Computed values

crystal  space group  case  theory  remark  result
Sc2Cu2Sn  P4/mbm  (101) surface, 6.2 Å film  PET-MAD-S 1.6 (machine-learned potential)  -  surface formation energy 1.5 J m-2
BaHgSnS4  Ama2, no. 40  Bi_{Sn} center, 1 in 4  r2SCAN  -  net magnetic moment of the simulation cell (spin only) 1 Bohr magnetons; highest spin moment of any atom 0.266 Bohr magnetons
MnIr2Ga4  C2/m  -  PBEsol  -  magnetization M 0.5 Bohr magnetons per atom
(010)-oriented GaAlS2Se surface  Cm, no. 8  9.3 Å film  PBEsol  doubtful: the cells may differ in a second way, such as a distortion that only some of them made, so their differences needn't come from the stated change  calculated band-gap energy 2.0 eV